DFT results

According to DD-PBE0 on HSE06 geometries, a carbon substitutional on oxygen in beta-gallium oxide (charge +3, spin 1/2, on the O site with 3 Ga at a mean 1.91 Å, about C1 symmetry, nucleus: Ga with 4 O at 1.79 to 1.95 Å, 2.59 Å from the atom with the most spin) (remark: this charge is never the stable one; the isotropic part lacks core polarization) has an isotropic hyperfine parameter a(⁶⁹Ga) of 94.1 MHz and an axial hyperfine coupling constant b of ⁶⁹Ga (with A∥ = a + 2b) of 5.91 MHz.
According to optB88-vdW//rev-vdW-DF2, SiH2OCH(CH2N(CH3)2)(CH3)(a) fragmentation to SiHOCH(CH2N(CH3)2)(CH3)(a) + H(a) on (111)-oriented NiSi2 with a terminating layer of Si (remark: not checked against measurements) has a reaction energy with each species adsorbed separately of 0.36 eV.
According to HSE06 ΔSCF, a Ge atom (bonded to 1 O at 1.77 Å and 3 Ge at 2.42 to 2.46 Å; 1.6 Å into the Ge from the interface) in a stack of GeO2 on Ge(001) (model 2) (remark: atoms' shifts narrowly missed their lab check; one small model of the interface) has a Ge 2p core-level shift with respect to the mean binding energy in the germanium interior of 0.58 eV.
According to hybrid DFT (HSE06), a copper substitutional on indium in bixbyite indium oxide [Ia-3] (In site with O coordination number 6 and average bond distance 2.18 Å, supercell moment 3 μB for charge +1, 2 μB for charge 0) (remark: the spin is unsure; the host also self-traps holes; from an extrapolated curve; such barriers missed their lab check, and real ones can be far lower) has a ΔEb for hole capture, q = 0 (classical, from potential energy curves along the configuration coordinate) of 0.07 eV and a hole capture barrier from Marcus theory (initial charge state 0) of 0.09 eV.